First-principles data

According to ωB97M-V//r2SCAN+rVV10, NMe3 adsorbed on α-cristobalite SiO2(101) with 2.4 OSiMe3 and 2.4 OH per nm² (coverage 0.61 per nm², intact) (remark: not checked against measurements; distant slab atoms move, so it may depend on the cell's size; one of several forms of this termination) has an adsorption energy E_ads (negative = exothermic) of -0.68 eV.
According to RPBE-D3//r2SCAN+rVV10, SiMe3(NMe2) adsorbed on bare Si(100), with buckled dimers (p(2×2)) (coverage 0.85 per nm², intact) (remark: the same calculation in r2SCAN+rVV10 missed its lab check) has an adsorption energy E_ads (negative = exothermic) of -1.32 eV.